Ba3SiI2 in Fddd, (010) surface, 3.5 Å film by DFT-PBEsol → VBM depth below vacuum 2.56 eV
Hg2MgS3(010) surface in Imm2, orthorhombic, 18.4 Å film by HISS → VBM depth below vacuum 6.97 eV
Br4CsSTa(100) surface in C2, monoclinic, 5.6 Å film by hybrid DFT (HSE06) → VBM depth below vacuum 7.37 eV
Cl2MoO2 in Pmc2_1, orthorhombic, ultrathin sheet, 1 layer by hybrid DFT (HSE06) → VBM depth below vacuum 9.03 eV